Relaxed structures from a DFT study of interstitial Li at the C core of the 90° Shockley partial in SiC (F-43m)

They can include metastable forms and reference structures, such as a clean host or a free molecule. Learned potentials proposed many of the starting structures, and made any amorphous part.

The defect in the dipole's cell (C288LiSi288, charge +1), relaxed in r2SCAN:
577
Lattice="15.0888 -15.1411 0.0158 16.9147 15.1411 -0.0209 0 0 12.3218" pbc="T T T"
Si 17.461 -12.285 0.011
C 12.055 -10.414 0.01
Si 13.844 -9.776 0.01
C 8.446 -7.863 0.012
C 13.825 -7.882 0.007
Si 15.612 -7.253 0.006
C 15.645 -5.363 0.005
C 20.928 -5.382 0.005
Si 22.7 -4.791 0.021
Si 6.599 -4.688 0.01
Si 17.433 -4.735 0.003
C 22.753 -2.902 0.023
C 27.846 -2.917 0.007
C 6.524 -2.801 0.006
C 17.537 -2.846 0
Si 2.874 -2.194 0.011
Si 14.034 -2.196 0.002
C 2.616 -0.308 0.032
C 14.293 -0.313 0.003
Si 0.813 0.321 0.004
Si 6.051 0.363 0.017
C 27.284 2.149 -0.008
C 16.276 2.211 -0.002
Si 23.497 2.692 -0.001
Si 18.074 2.842 -0.007
Si 12.822 2.899 -0.001
C 18.148 4.734 -0.001
C 23.543 4.682 0.028
C 12.866 4.764 0.005
Si 14.627 5.378 0.002
Si 19.935 5.359 -0.002
C 9.34 7.241 -0.003
C 14.635 7.255 0.005
C 19.964 7.255 0.001
Si 11.104 7.85 0.019
Si 16.398 7.888 -0.001
Si 21.747 7.901 0
C 11.082 9.714 0.047
C 16.363 9.775 -0.004
C 21.729 9.795 -0.005
Si 12.827 10.352 0.005
Si 18.126 10.411 -0.008
C 18.03 12.299 -0.015
Si 14.473 12.904 -0.018
Si 10.913 0.502 0.138
Si 24.522 -2.33 0.169
C 25.058 -0.499 0.606
Si 8.813 0.506 1.166
C 26.593 -0.492 1.315
C 9.41 -2.73 1.449
C 13.056 -12.936 1.546
C 14.74 -10.406 1.549
C 20.031 -10.367 1.53
Si 16.51 -9.771 1.548
C 11.131 -7.882 1.548
C 16.492 -7.884 1.545
C 21.776 -7.883 1.537
Si 18.264 -7.252 1.544
Si 23.547 -7.296 1.55
Si 12.937 -7.249 1.548
C 12.968 -5.35 1.548
C 18.292 -5.37 1.543
C 7.55 -5.294 1.548
Si 20.067 -4.757 1.545
Si 9.37 -4.654 1.508
Si 14.775 -4.728 1.546
C 20.148 -2.871 1.539
C 14.879 -2.836 1.548
Si 16.696 -2.205 1.539
Si 11.34 -2.148 1.527
C 22.166 -0.385 1.487
C 16.934 -0.318 1.526
Si 18.755 0.308 1.497
Si 30.179 0.309 1.511
C 3.261 2.229 1.533
C 13.646 2.22 1.541
C 18.959 2.199 1.528
C 8.448 2.319 1.466
Si 26.345 2.677 1.546
Si 20.785 2.801 1.533
Si 4.984 2.904 1.516
Si 10.199 2.947 1.524
Si 15.422 2.85 1.54
C 15.493 4.737 1.542
C 20.827 4.711 1.542
C 26.249 4.675 1.542
C 10.219 4.795 1.538
Si 6.698 5.401 1.507
Si 11.988 5.38 1.544
Si 17.269 5.37 1.54
C 17.289 7.26 1.541
C 22.66 7.271 1.549
Si 13.746 7.872 1.547
Si 19.066 7.895 1.54
C 13.714 9.749 1.548
C 19.04 9.788 1.536
Si 15.462 10.394 1.536
Si 20.818 10.436 1.535
C 15.372 12.28 1.524
Si 17.11 12.93 1.524
C 16.889 14.821 1.519
Si 14.821 -12.295 1.55
Si 11.148 -9.795 1.553
Si 7.545 -7.218 1.559
C 23.543 -5.446 1.558
Si 25.292 -4.842 1.625
C 3.824 -2.811 1.556
Si 21.922 -2.281 1.553
Si 26.967 -2.333 1.554
Si 5.609 -2.141 1.568
C 5.336 -0.256 1.613
C 11.756 -0.298 1.589
Si 3.481 0.344 1.564
Si 13.499 0.329 1.558
Li 24.446 4.015 1.593
Si 22.586 5.38 1.566
C 11.988 7.243 1.556
C 25.264 -2.996 1.714
C 24.37 2.097 1.653
Si 23.912 0.212 1.869
C 9.092 -0.276 2.893
Si 8.602 -2.1 3.022
C 29.282 -0.338 3.012
Si 27.414 0.25 2.968
Si 21.329 0.254 3.02
Si 7.578 2.948 3.014
C 7.58 4.802 3.042
C 15.717 -12.926 3.09
Si 17.468 -12.286 3.093
C 12.053 -10.422 3.091
C 17.396 -10.402 3.087
Si 13.842 -9.78 3.088
Si 19.152 -9.761 3.081
C 8.447 -7.86 3.104
C 13.825 -7.886 3.087
C 19.132 -7.888 3.083
Si 15.612 -7.255 3.085
Si 20.896 -7.276 3.08
Si 10.25 -7.214 3.087
C 15.647 -5.366 3.084
C 20.904 -5.417 3.085
C 10.26 -5.295 3.072
Si 22.669 -4.85 3.092
Si 12.086 -4.698 3.087
Si 17.433 -4.736 3.083
Si 6.651 -4.63 3.095
C 22.676 -3.021 3.089
C 27.849 -2.903 3.102
C 12.166 -2.803 3.096
C 17.534 -2.848 3.08
C 6.646 -2.667 3.092
Si 2.866 -2.196 3.089
Si 14.025 -2.189 3.09
Si 19.323 -2.229 3.077
C 2.624 -0.306 3.088
C 14.296 -0.307 3.111
C 19.541 -0.338 3.056
Si 0.825 0.323 3.071
Si 10.864 0.348 3.091
Si 16.102 0.323 3.085
C 21.644 2.147 3.101
C 11.014 2.238 3.059
C 16.284 2.212 3.077
C 27.26 2.154 3.075
C 5.822 2.352 3.068
Si 18.081 2.841 3.074
Si 29.05 2.819 3.065
Si 12.788 2.855 3.076
C 12.845 4.735 3.083
C 18.153 4.735 3.079
C 23.544 4.685 3.134
Si 9.342 5.399 3.073
Si 14.615 5.363 3.082
Si 19.941 5.363 3.089
Si 25.391 5.39 3.149
C 14.628 7.244 3.085
C 9.338 7.252 3.082
C 19.974 7.267 3.081
Si 11.107 7.845 3.102
Si 16.393 7.883 3.081
Si 21.763 7.919 3.092
C 11.091 9.699 3.129
C 16.359 9.77 3.077
C 21.761 9.835 3.077
Si 12.827 10.356 3.094
Si 18.122 10.408 3.074
C 18.026 12.296 3.065
Si 14.468 12.913 3.056
Si 6.014 0.502 3.216
Si 23.496 2.697 3.24
Si 24.357 -2.355 3.266
C 23.842 -0.513 3.731
Si 8.106 0.512 4.251
C 22.303 -0.505 4.404
C 26.735 -0.384 4.55
C 8.438 2.321 4.549
C 13.044 -12.939 4.625
Si 14.815 -12.3 4.629
C 14.737 -10.409 4.629
C 20.03 -10.364 4.63
Si 11.166 -9.775 4.638
Si 16.508 -9.773 4.628
C 11.144 -7.87 4.625
C 16.49 -7.887 4.626
C 21.778 -7.881 4.621
Si 18.261 -7.255 4.623
Si 23.547 -7.286 4.637
Si 7.541 -7.215 4.647
Si 12.942 -7.244 4.627
C 12.974 -5.35 4.622
C 18.288 -5.376 4.624
C 23.544 -5.43 4.644
C 7.548 -5.294 4.635
Si 20.061 -4.769 4.623
Si 9.367 -4.656 4.625
Si 14.778 -4.728 4.624
C 20.135 -2.894 4.62
C 3.806 -2.83 4.624
C 14.886 -2.84 4.624
C 9.403 -2.732 4.62
Si 21.906 -2.334 4.612
Si 26.961 -2.278 4.633
Si 16.698 -2.205 4.621
Si 5.574 -2.142 4.629
C 16.937 -0.319 4.621
Si 3.419 0.336 4.647
Si 13.435 0.341 4.647
Si 18.737 0.312 4.604
Si 30.158 0.307 4.572
C 3.254 2.229 4.622
C 13.635 2.222 4.62
C 18.944 2.204 4.617
Si 15.419 2.847 4.617
Si 20.761 2.818 4.628
Si 26.343 2.805 4.641
Si 4.98 2.91 4.62
Si 10.193 2.902 4.598
C 15.491 4.735 4.621
C 20.838 4.72 4.626
C 26.291 4.715 4.64
C 10.215 4.767 4.608
Si 6.699 5.4 4.593
Si 11.982 5.37 4.626
Si 17.268 5.366 4.621
C 11.987 7.235 4.638
C 17.288 7.256 4.62
C 22.664 7.261 4.629
Si 13.746 7.866 4.627
Si 19.065 7.89 4.622
C 13.716 9.741 4.627
C 19.036 9.781 4.614
Si 15.462 10.395 4.616
Si 20.812 10.427 4.616
C 15.37 12.286 4.602
Si 17.111 12.931 4.602
C 16.89 14.824 4.585
Si 25.301 -4.83 4.683
C 25.278 -2.975 4.739
Si 11.296 -2.151 4.651
C 5.163 -0.282 4.682
C 11.575 -0.268 4.694
Si 22.64 5.346 4.658
C 24.558 2.133 4.751
Si 24.991 0.245 4.959
C 7.825 -0.283 5.961
Si 21.509 0.256 6.049
Si 8.319 -2.134 6.094
C 19.633 -0.338 6.102
C 29.362 -0.339 6.126
Si 27.571 0.26 6.083
C 21.688 2.158 6.137
C 5.874 2.256 6.145
Si 7.588 2.934 6.102
C 7.579 4.79 6.128
Si 9.344 5.386 6.147
C 18.03 12.299 6.146
Si 14.472 12.906 6.144
C 15.711 -12.927 6.171
Si 17.461 -12.285 6.173
C 12.06 -10.414 6.175
C 17.396 -10.397 6.168
Si 13.844 -9.776 6.172
Si 19.15 -9.743 6.163
C 8.443 -7.877 6.18
C 13.826 -7.882 6.168
C 19.138 -7.87 6.163
Si 15.612 -7.253 6.167
Si 20.907 -7.256 6.162
Si 10.244 -7.234 6.167
C 15.646 -5.363 6.166
C 20.928 -5.382 6.166
C 10.273 -5.325 6.151
Si 22.7 -4.79 6.183
Si 6.599 -4.688 6.174
Si 12.093 -4.712 6.163
Si 17.434 -4.735 6.164
C 22.753 -2.903 6.184
C 27.846 -2.918 6.168
C 6.524 -2.801 6.168
C 12.195 -2.822 6.161
C 17.538 -2.845 6.161
Si 2.874 -2.193 6.173
Si 14.034 -2.196 6.163
Si 19.336 -2.223 6.153
C 2.616 -0.307 6.194
C 14.293 -0.313 6.164
Si 0.813 0.322 6.166
Si 16.09 0.323 6.152
Si 6.051 0.363 6.178
C 16.276 2.212 6.159
C 27.269 2.159 6.166
C 11.07 2.346 6.153
Si 18.073 2.843 6.156
Si 23.539 2.756 6.235
Si 29.049 2.83 6.156
Si 12.822 2.899 6.16
C 18.152 4.734 6.161
C 23.55 4.684 6.19
C 12.866 4.765 6.166
Si 25.352 5.338 6.178
Si 14.627 5.378 6.164
Si 19.945 5.358 6.167
C 9.34 7.241 6.157
C 14.635 7.255 6.166
C 19.965 7.254 6.163
Si 11.104 7.85 6.18
Si 16.398 7.889 6.161
Si 21.752 7.892 6.17
C 11.082 9.714 6.207
C 16.363 9.775 6.157
C 21.73 9.791 6.157
Si 12.827 10.353 6.166
Si 18.126 10.411 6.154
Si 24.522 -2.33 6.332
Si 10.913 0.502 6.299
C 25.057 -0.503 6.768
Si 8.813 0.506 7.327
C 26.591 -0.495 7.477
C 9.41 -2.731 7.61
C 22.171 -0.384 7.649
C 8.448 2.319 7.627
C 13.054 -12.935 7.708
Si 14.818 -12.295 7.711
C 14.742 -10.406 7.71
C 20.031 -10.367 7.691
Si 11.137 -9.8 7.714
Si 16.51 -9.771 7.709
C 11.132 -7.885 7.708
C 16.493 -7.884 7.706
C 21.776 -7.883 7.698
Si 12.934 -7.251 7.709
Si 18.264 -7.251 7.705
Si 23.547 -7.296 7.711
Si 7.543 -7.223 7.721
C 12.967 -5.351 7.708
C 18.293 -5.369 7.704
C 23.543 -5.447 7.719
C 7.549 -5.294 7.709
Si 20.067 -4.756 7.706
Si 9.368 -4.656 7.67
Si 14.774 -4.728 7.707
C 20.149 -2.87 7.7
C 3.824 -2.812 7.716
C 14.879 -2.836 7.708
Si 21.923 -2.277 7.714
Si 26.966 -2.333 7.716
Si 16.696 -2.205 7.7
Si 5.609 -2.141 7.729
Si 11.339 -2.149 7.688
C 11.756 -0.299 7.75
C 16.935 -0.318 7.687
Si 3.482 0.345 7.725
Si 13.499 0.329 7.719
Si 18.758 0.31 7.658
Si 30.176 0.311 7.672
C 3.262 2.229 7.694
C 13.646 2.22 7.701
C 18.958 2.199 7.688
Si 26.271 2.727 7.713
Si 20.788 2.805 7.693
Si 4.984 2.904 7.677
Si 10.199 2.947 7.685
Si 15.421 2.85 7.701
C 15.494 4.737 7.703
C 20.845 4.71 7.703
C 26.246 4.668 7.702
C 10.219 4.795 7.699
Si 22.649 5.334 7.728
Si 6.698 5.401 7.668
Si 11.988 5.38 7.705
Si 17.271 5.37 7.701
C 11.988 7.243 7.717
C 17.289 7.26 7.702
C 22.667 7.255 7.71
Si 13.746 7.872 7.708
Si 19.068 7.893 7.701
C 13.714 9.749 7.709
C 19.04 9.788 7.697
Si 15.462 10.395 7.697
Si 20.819 10.434 7.696
C 15.371 12.281 7.685
Si 17.109 12.931 7.684
C 16.888 14.822 7.68
Si 25.292 -4.842 7.786
C 5.336 -0.256 7.774
C 24.384 2.106 7.814
C 25.264 -2.997 7.876
Si 23.918 0.226 8.029
C 9.091 -0.276 9.054
Si 27.405 0.261 9.122
C 15.717 -12.926 9.249
C 12.055 -10.422 9.249
C 17.397 -10.402 9.248
Si 13.841 -9.78 9.248
Si 19.152 -9.761 9.242
C 13.825 -7.886 9.247
C 19.132 -7.889 9.244
Si 15.611 -7.255 9.246
Si 20.896 -7.276 9.241
Si 10.24 -7.225 9.244
C 15.647 -5.366 9.245
C 20.904 -5.418 9.245
C 10.257 -5.3 9.232
Si 12.083 -4.701 9.248
Si 17.433 -4.736 9.244
C 22.675 -3.023 9.249
C 17.535 -2.848 9.241
Si 2.866 -2.196 9.249
Si 19.324 -2.226 9.237
Si 8.602 -2.101 9.182
C 2.624 -0.306 9.248
C 19.545 -0.336 9.216
C 29.279 -0.336 9.172
Si 0.825 0.323 9.231
Si 16.101 0.323 9.246
Si 21.337 0.264 9.177
C 11.014 2.238 9.22
C 16.283 2.212 9.238
C 27.244 2.163 9.225
C 5.822 2.352 9.229
Si 18.08 2.841 9.232
Si 29.038 2.819 9.221
Si 7.578 2.948 9.175
Si 12.788 2.855 9.237
C 12.845 4.735 9.244
C 18.157 4.735 9.239
C 7.58 4.801 9.203
Si 25.352 5.334 9.239
Si 9.342 5.399 9.234
Si 14.615 5.363 9.242
Si 19.951 5.361 9.241
C 14.628 7.244 9.246
C 9.338 7.252 9.243
C 19.976 7.265 9.241
Si 16.393 7.883 9.241
Si 21.767 7.91 9.244
C 16.359 9.77 9.237
C 21.762 9.831 9.237
Si 18.122 10.408 9.234
C 18.025 12.296 9.225
Si 14.466 12.915 9.216
Si 17.468 -12.286 9.253
C 8.442 -7.881 9.257
Si 22.669 -4.85 9.252
Si 6.651 -4.63 9.253
C 27.849 -2.905 9.262
C 12.165 -2.804 9.257
C 6.645 -2.667 9.253
Si 14.024 -2.19 9.251
C 14.295 -0.307 9.272
Si 10.864 0.348 9.252
C 21.656 2.156 9.254
Si 23.527 2.757 9.332
C 23.546 4.682 9.29
Si 11.107 7.845 9.263
C 11.091 9.698 9.29
Si 12.827 10.355 9.255
Si 24.356 -2.355 9.426
Si 6.014 0.502 9.377
C 23.842 -0.519 9.89
Si 8.106 0.512 10.412
C 22.302 -0.506 10.563
C 26.736 -0.385 10.707
Si 30.158 0.307 10.73
C 8.438 2.321 10.71
C 16.89 14.824 10.745
C 13.043 -12.939 10.781
Si 14.815 -12.3 10.788
C 14.736 -10.409 10.79
C 20.03 -10.364 10.791
Si 11.163 -9.776 10.785
Si 16.508 -9.774 10.788
C 11.143 -7.871 10.784
C 16.49 -7.887 10.787
C 21.778 -7.881 10.782
Si 18.261 -7.256 10.783
Si 23.547 -7.286 10.798
Si 7.541 -7.218 10.79
Si 12.941 -7.245 10.785
C 12.973 -5.351 10.783
C 18.287 -5.376 10.785
C 23.544 -5.43 10.805
C 7.549 -5.296 10.793
Si 20.061 -4.77 10.783
Si 25.301 -4.83 10.844
Si 9.366 -4.657 10.783
Si 14.778 -4.728 10.785
C 20.135 -2.895 10.781
C 3.806 -2.83 10.784
C 14.885 -2.84 10.784
C 9.403 -2.733 10.78
Si 21.905 -2.335 10.77
Si 26.961 -2.28 10.791
Si 11.296 -2.151 10.812
Si 16.697 -2.205 10.781
Si 5.574 -2.142 10.789
C 5.163 -0.282 10.843
C 16.937 -0.319 10.781
Si 3.419 0.336 10.807
Si 13.435 0.341 10.808
Si 18.736 0.312 10.761
C 3.254 2.229 10.783
C 13.635 2.222 10.781
C 18.943 2.204 10.775
Si 15.419 2.847 10.777
Si 20.759 2.817 10.771
Si 26.342 2.804 10.792
Si 4.98 2.91 10.781
Si 10.193 2.901 10.759
C 15.491 4.735 10.781
C 20.837 4.719 10.789
C 26.288 4.713 10.771
C 10.215 4.767 10.769
Si 22.639 5.346 10.802
Si 6.699 5.399 10.754
Si 11.982 5.37 10.787
Si 17.268 5.366 10.778
C 11.987 7.235 10.799
C 17.288 7.256 10.78
C 22.664 7.261 10.793
Si 13.746 7.866 10.788
Si 19.065 7.89 10.779
C 13.716 9.741 10.788
C 19.036 9.781 10.774
Si 15.462 10.395 10.776
Si 20.812 10.427 10.773
C 15.37 12.285 10.762
Si 17.111 12.931 10.762
C 25.278 -2.976 10.9
C 11.575 -0.268 10.855
C 24.559 2.13 10.884
Si 24.993 0.242 11.108
C 7.825 -0.283 12.122
Si 21.499 0.241 12.204
Si 27.577 0.249 12.237
C 15.711 -12.927 12.331
C 17.396 -10.398 12.329
Si 19.15 -9.743 12.324
C 19.138 -7.87 12.324
Si 20.907 -7.256 12.322
Si 10.252 -7.227 12.323
C 10.274 -5.322 12.312
Si 12.095 -4.71 12.323
C 12.196 -2.821 12.322
Si 19.334 -2.227 12.313
Si 8.319 -2.134 12.254
C 19.628 -0.342 12.262
C 29.366 -0.342 12.286
Si 16.09 0.323 12.312
C 21.668 2.144 12.289
C 5.874 2.257 12.306
C 11.07 2.346 12.314
Si 29.062 2.829 12.311
Si 7.588 2.934 12.263
C 7.579 4.79 12.289
Si 9.344 5.386 12.308
Si 25.383 5.38 12.276
